DFT-PBE run on cubic Y-Ru compound YRu (210) (#221) finished: surface formation energy = 1.6 J/m^2
r2SCAN+rVV10 run on hexagonal hafnium disulphide (0001) (#194) finished: ionization potential = 6.9 eV
Our DFT code (PBEsol) run on HfO2: polar orthorhombic HfO2 with 1 Al and 3 H added, and 1 Hf removed, structure 3a87b3 finished: ΔE vs. initial structure = -0.50 eV
DFT (r2SCAN) run on orthorhombic rubidium iridium germanide (RbIrGe) (#63) finished: magnetization M = 0.0 μ_B/atom
DFT-PBEsol run on PbGe(BO3)2 (R-3) finished: mean atomic volume = 11 Å³/atom
hybrid DFT (HSE06) run on monoclinic K3VMo3O13·2H2O (#12) finished: calculated band-gap energy = 4.5 eV
DFT (r2SCAN) run on monoclinic Tb-Y-Ni compound Tb2YNi2 (#12) finished: theoretical density = 7.74 g/cm³, E_compound − E_competing phases = 3 meV/atom, total density of states (TDOS) at EF = 0.77 per eV per atom
VASP (PBEsol) run on CuGaSe2 containing 10^19 Be atoms/cm³, grown at 850 °C, anion richness 1 (0 = anion-poor, 1 = anion-rich) and copper share 1 finished: common logarithm of the number of holes per cubic centimeter = 21.02, acceptor binding energy = 0.0408 eV, chemical-potential supersaturation = -0.414 eV
Band-to-band tunnelling model with HSE06 gap and PBE momentum matrix elements run on 20 µm thick 3C-AlGaN2 layer doped at 4 × 10¹⁵ cm⁻³ finished: log10 tunneling leakage at breakdown = -18.3 A/cm²
HSE with exchange set by host (25% Si, 33% Ge) run on germanium–silicon with 10% silicon content, grown at 800 °C and doped with gallium to 10^20.1 atoms/cm³ finished: common logarithm of the number of holes per cubic centimeter = 20.10, log₁₀(solubility/cm⁻³) = 20.58, chemical-potential supersaturation = -0.307 eV
DFT (r2SCAN) run on tetragonal actinium iridium silicide (AcIrSi) (#109), (110) facet finished: surface formation energy = 1.1 J/m^2
r2SCAN ΔSCF with a full core hole run on Si–S–Si dimer capped by H3C– on the left and –OCH3 on the right finished: O 1s binding energy shift = -0.26 eV, shift in 2p binding energy of the Si atom on the left = 0.80 eV, 2p core-level shift (CLS) of the right-hand silicon atom = 1.29 eV
DFT-PBE run on trigonal Ba-Au compound Ba2Au (#164) finished: mean atomic volume = 50 Å³/atom
hybrid DFT (HSE06) run on tetragonal cesium mercury fluoride (Cs3Hg2F7) (#139) finished: calculated smallest valence-to-conduction band separation at the same k-point = 4.73 eV
DFT (r2SCAN) run on rhombohedral hafnium copper tin antimonide (Hf3Cu3Sn3Sb) (#161), (10-11) facet finished: surface formation energy = 1.1 J/m^2
Our DFT code (PBEsol) run on Si: the Si(001) surface with 1 B and 2 Si added, structure 486bfb finished: ΔE vs. initial structure = 0.47 eV
VASP (RPBE) run on Pt/Rh/Pd(111) at −1.5% strain finished: d-band center relative to the Fermi level = -2.24 eV, lowest exchange energy Eex with the second layer = 0.19 eV, deviation of OH above the scaling line = 0.16 eV, ORR overpotential η_ORR = 0.571 V, overpotential for the hydrogen evolution reaction = 0.11 V
DFT (r2SCAN) run on monoclinic V-Ni-Pt compound VNiPt6 (#6) (remark: the magnetic order is undecided) finished: maximum local magnetic moment = 1.31 Bohr magnetons, μ0M = 0.13 T, absolute spin polarisation at the Fermi level = 14 %, energy change from FM to the most stable non-FM ordering = -11 meV per magnetic atom
DFT (r2SCAN) run on hexagonal Mg-Au compound MgAu3 (#194) finished: magnetization M = 0.0 μ_B/atom
DFT-PBE run on C15 CaAl2 finished: magnetization M = 0.0 μ_B/atom
vdW-DF3-opt2 run on rhombohedral magnesium aluminum telluride (MgAl2Te4) (#166) finished: magnetization M = 0.0 μ_B/atom
DFT-PBE run on ThIrSi (P4/nmm), (001) surface finished: surface formation energy = 1.0 J/m^2
DFT-PBE run on tetragonal cesium scandium ruthenium telluride (CsSc4Ru2Te2) (#123), (001) facet finished: surface formation energy = 0.2 J/m^2
r2SCAN+rVV10 run on tetragonal lithium osmium phosphide (LiOsP) (#129) finished: mean atomic volume = 15 Å³/atom